Computed values

r²SCAN gives an O atom (bonded to 3 In and 1 Zn; 3.28 Å from the defect) at an O vacancy holding one H (charge +1; as H on metal; the missing O was bonded to 1 Ga and 3 Zn; nearest metals Zn at 1.8 Å, Zn at 1.9 Å, Zn at 2.6 Å, Ga at 3.0 Å and In at 3.4 Å) in amorphous InGaZnO4 (remark: not checked against measurements; a learned potential made the glass; without the cell's charged background, about 0.2 eV higher per unit of positive charge; with the core hole its sign may differ) an initial-state O 1s core-level shift (CLS) from the mean O binding energy in the defect-free film of 0.05 eV and a change in the atom's initial-state O 1s binding energy on introducing the defect of 0.02 eV.